- wurtzite cadmium sulphide in P63mc, no. 186: SevenNet-0+D3(BJ) (machine-learned potential) energy relative to zinc blende -0.76 meV/atom
- CuAu-ordered InGaSb2 in P-4m2: WC computed E_gap 0.0 eV [experiment: Ga0.5In0.5Sb (alloy, F-43m): band gap = 0.34 eV]
- BiTaF8 in Cmmm: PBE computed E_gap 3.1 eV
- Mg3Pb3Zn2S8 in C2/m, no. 12, on the lattice of Mg3Cd3Zn2S8: PBE computed minimum direct band gap 1.418 eV
- Ba3Mg2Bi3 in P-4m2, no. 115: PBE+D3 computed E_gap 0.0 eV
- Fe4Ti4Si7 in I4/mmm, no. 139: PBE atomic volume 13 A^3/atom
- In3Cu5O4 in Cm, no. 8, -1% biaxial strain in the (010) plane: SevenNet-0 (machine-learned potential) strain energy E_s 0.466 meV/atom, average in-plane stress (tensile positive) -0.447 GPa
- TiSiO4 (titanium orthosilicate) in P63mc, no. 186: PBE (remark: without LO-TO splitting) highest Γ-point phonon frequency 1106 cm⁻¹
- CuPt-ordered Ga2PAs in R3m: PBEsol atomic volume 21 A^3/atom
- SnSiO4 in I-4, no. 82, +1% biaxial strain in the (110) plane, other dimensions held: PBE+D3(BJ) computed minimum direct band gap 3.461 eV
- Li4AsH in I41/a, no. 88, -0.75% uniaxial strain along [001]: PBEsol lattice constant a 5.347 Å, unit-cell edge length c 12.39 Å, D_calc 1.944 g/cm³, average nearest-neighbour interatomic distance 1.974 Å, minimum distance from H to its nearest neighbors 1.865 Å, d_max from H to its first coordination shell 1.865 Å
- ScTlSe2 in R-3m, no. 166: revPBE computed E_gap 0.4 eV
- Hf2ZrTiO8 in P-42m, no. 111, -1.2% biaxial strain in the (001) plane: r2SCAN lattice constant a 4.978 Å, unit-cell edge length c 5.112 Å, D_calc 8.179 g/cm³, average nearest-neighbour interatomic distance 1.980 Å, minimum distance from Zr to its nearest neighbors 2.140 Å, d_max from Zr to its first coordination shell 2.252 Å
- Hf2TiMoN4 in R3m, +2.25% biaxial strain in the (11-20) plane: PET-OMAD-S (machine-learned potential) atomic volume 11 A^3/atom
- Y2Ni8GaAl in Cmmm, no. 65, +1% biaxial strain in the (010) plane, other dimensions held: PBE DOS near E_F (about ±0.4 eV) 0.682 states/eV per atom
- Fe2PtPdNi8 in P2/m, +2% biaxial strain in the (001) plane: PET-OMat-S (machine-learned potential) atomic volume 12 A^3/atom